rev-vdW-DF2 run on hydroxylated (101) face of α-cristobalite SiO2 with 4.9 OH nm⁻² present as single silanols, band of the Si-O stretch of OH bonded to Si (mixed with the motion of the slab's own bonds; the lower in wavenumber of 2 such; one mode per cell) at the reacting site before the step Al-O-H* + Hf(NMe2)4 → Al-O-Hf(NMe2)3* + HNMe2 (earlier: AlMe3 monomer binds at O-H and loses Me as CH4, then H2O replaces the grafted group's Me with OH, releasing CH4 (twice)), computational cell 1.6 nm² in area (remark: such values missed their lab check in r2SCAN+rVV10) finished: harmonic wavenumber = 895 cm-1